Simulation summary

LiInO (space group No. 123) (+0.5% (001) biaxial strain) was studied in r²SCAN, where its density of states within about 0.2 eV of the Fermi level equals 0.128 states/eV per atom, its energy relative to the unstrained cell equals 0.352 meV/atom and its mean in-plane stress, positive in tension equals 0.811 GPa.
GaAlBN3 (space group C2221) was studied in MACE-MPA-0 (machine-learned potential), where its bulk modulus equals 206 GPa.
Within SevenNet-0 (machine-learned potential), Ir3TiO8 (space group No. 65) is found to have a bulk modulus of 246 GPa.
L11 NiCu (space group R-3m) (at 4.5 GPa) was studied in MACE-MPA-0 (machine-learned potential) (remark: without LO-TO splitting), where its highest zone-center phonon equals 275 cm⁻¹.
Within PBEsol, SnGeSi (space group No. 156) is found to have a formation energy of 0.11 eV per atom.
NbLaBa2S6 (space group No. 12) was studied in PBE, where its calculated smallest direct gap equals 0.783 eV.
Ag2P (space group No. 191) was studied in MACE-MPA-0 (machine-learned potential) (remark: doubtful: the cell is unstable against strain in DFT), where its elastic constant C11 equals 112.6 GPa, its elastic constant C12 equals 132.2 GPa, its elastic constant C13 equals 71.49 GPa, its elastic constant C33 equals 212.5 GPa and its elastic constant C44 equals -16.44 GPa.
Within EAM (force field), L12 PtAu3 (space group Pm-3m) (-1% uniaxial strain along [111]) is found to have an energy relative to the unstrained cell of 0.829 meV/atom and a uniaxial stress, positive in tension of -1.540 GPa.
Within PBE, SnTi2Ba3O9 (space group No. 123) (+2.4% (100) biaxial strain) is found to have an energy relative to the unstrained cell of 12.91 meV/atom and a mean in-plane stress, positive in tension of 6.334 GPa.
TiHfN2 (space group No. 123) (+1% (001) biaxial strain) was studied in PET-OMAD-S (machine-learned potential), where its energy relative to the unstrained cell equals 4.258 meV/atom and its mean in-plane stress, positive in tension equals 6.382 GPa.
TaBiSn2O6 (space group No. 225) (in the unit cell of Pb2BiTaO6) was studied in HSE06@PBE, where its calculated smallest direct gap equals 1.801 eV.
Within r²SCAN, CdMg5O6 (space group No. 65) (at 5 GPa) is found to have a volume of 9.8 Å³ per atom.
ZrTiSi2 (space group Pmmm) was studied in PBEsol, where its density of states within about 0.2 eV of the Fermi level equals 0.539 states/eV per atom and its mean Fermi velocity equals 4.322 10⁵ m/s.
Within CHGNet 0.3.0 (machine-learned potential), Mg2Cd2S3Te (space group No. 47) (at 8 GPa) is found to have a volume of 19.8 Å³ per atom.
Within vdW-DF-cx, Pb4Sb2S5Te2 (space group No. 166) (remark: doubtful: the gap is so narrow that the bands may be inverted) is found to have an electron effective mass of 0.10 electron masses.
ZnCr4SiC2 (space group No. 187) (-0.8% (0001) biaxial strain) was studied in PET-OMAD-S (machine-learned potential), where its volume equals 10.4 Å³ per atom.